Task: estimate the r2SCAN+rVV10 result for BeAl2Se4 (#121).
Answer: G 34 GPa and Young's modulus 84 GPa

Q: What does r2SCAN+rVV10 give for Sb2TeSeS (#160)?
A: The volumetric mass density is 5.72 g/cm^3 and the cohesive energy Ec is 3.00 eV per atom.

Q: What does hybrid DFT (HSE06) give for Zn3In2MoO9 (#63)?
A: The cell volume per atom is 12 Å³/atom.

Task: estimate the DFT (r2SCAN) result for NaLa3O4 (#214) (spin polarisation off).
Answer: volumetric mass density 6.39 g/cm^3, cohesive energy Ec 5.94 eV per atom and electronic DOS g(EF) 0.359 per eV per atom

Task: estimate the r2SCAN+rVV10 result for the (100) surface plane of Cs2SnTe4 (#5).
Answer: E_surf 0.2 J m⁻²

Q: What does Boltzmann equation in r2SCAN+U give for Ni2Cr2Ge2O9 (P-3c1) (temperature: 300)?
A: The r2SCAN+U BTE mode-averaged phonon linewidth normalized by frequency at 300 K is 0.99 % and the wave-like tunneling fraction of the lattice thermal conductivity at 300 K from the Boltzmann transport equation with r2SCAN+U is 3.62 %.

Task: estimate the DFT (r2SCAN) result for the (102) surface plane of SrMg2Si2 (#139).
Answer: work function 3.1 eV

Q: What does hybrid DFT (HSE06) give for ordered Ba0.5Sr1.5EuMgSi2O8 (#13)?
A: The calculated Eg (direct) is 3.24 eV.

Q: What does hybrid DFT (HSE06) give for ZnAl2Te4 (zinc aluminum telluride) (#121)?
A: The cell volume per atom is 31 Å³/atom.

Q: What does DFT (r2SCAN) give for Sc4AsS3 (#139)?
A: The volumetric mass density is 3.95 g/cm^3, the energy above the convex hull of competing phases is 9 meV atom⁻¹, the cohesive energy Ec is 5.47 eV per atom and the electronic DOS g(EF) is 0.45 per eV per atom.

Task: estimate the DFT (r2SCAN) result for Co3TiO8 (#14).
Answer: formation energy per atom -1.6 eV per atom

Task: estimate the DFT (r2SCAN) result for K2GeH2 (#2).
Answer: polarization contrast in reflectance at 555 nm 10 points

Task: estimate the DFT (r2SCAN) result for the (100) surface plane of TiGeO4 (#119).
Answer: VBM depth below vacuum 7.5 eV

Q: What does r2SCAN+rVV10 give for TlSbO2 (#15)?
A: The formation energy per atom is -1.2 eV per atom.

Q: What does r2SCAN, at 300 K with vibrations give for MnGeO4 (#65)?
A: The phonon-corrected volume V at 300 K from the r2SCAN meta-GGA is 9.37 Å³/atom.

Q: What does phonons at Γ and the response to a field (r2SCAN+rVV10) give for Ba2ZrTe2Se2 (#55) (temperature: 900, bands: hse06, carriers: electrons, doping: 19)?
A: The static dielectric constant εs (AMSET input) is 32.5 and the effective PO phonon energy ħω_PO is 21 meV.